Compound	Symmetry	System	Functional	Remark	Formation energy per atom [eV/atom]
monoclinic WMoS2Te2	Cm	atomically thin sheet, 1-layer-thick film	SCAN	doubtful: it includes the strain energy of another functional's geometry	-0.50